Calculated properties

## Ca₂NbN₃(110) (C2/c), 10.8 Å thick film
DFT-HSE06 results
electron affinity: 1.10 eV

## RhGaSe₃ (P2₁/m), free-standing 2D crystal, thickness of 2 layers
DFT (LDA) results
electron affinity: 4.97 eV

## ZrP₂O₆F₂ (P3̄m1), free-standing 2D crystal, 1 monolayer
DFT (LDA) results
electron affinity: 3.94 eV

## BeCdSe₂(010) (Pmc2₁), 13.9 Å thick film
r2SCAN+D3(BJ) results
electron affinity: 3.43 eV

## Cu₂SnS₃(100) (Cmc2₁), 11.4 Å thick film
MS1 results
electron affinity: 4.44 eV

## Ba₂SrS₃(101̄0) (P3̄m1), 3.8 Å thick film
DFT (LDA) results
electron affinity: 2.37 eV

## Rb₄SSe(101) (P4/mmm), 18.0 Å thick film
DFT-HSE06 results
electron affinity: 0.91 eV

## BaAg₂SiSe₂Te₂(100) (C2), 3.7 Å thick film
TASK results
electron affinity: 2.42 eV

## Ga3As2Sb (P31m), (10-10) surface, 18.5 Å film
rSCAN results
electron affinity: 4.14 eV

## SnSiGe₂(110) (Imm2), 7.8 Å film with H-terminated surfaces
DFT-HSE06 results
electron affinity: 3.00 eV

## BaMgBiH(101) (P4/nmm), 8.4 Å thick film
DFT-HSE06 results
electron affinity: 3.03 eV

## U₂O₂Te(101) (I4/mmm), 7.4 Å thick film
DFT-r2SCAN results
electron affinity: 2.27 eV

## SiAsS (P1̄), free-standing 2D crystal, thickness of 2 layers
HSE06+D3 results
electron affinity: 3.63 eV

## Ga₅N₂P₃(100) (Imm2), 7.1 Å thick film
r2SCAN+D3(BJ) results
electron affinity: 3.82 eV

## SiBiTe₃ (P3̄1m), free-standing 2D crystal, thickness of 2 layers
TASK results
electron affinity: 3.30 eV

## K₂PdS₂(100) (Immm), 7.2 Å thick film
HISS results
electron affinity: 1.89 eV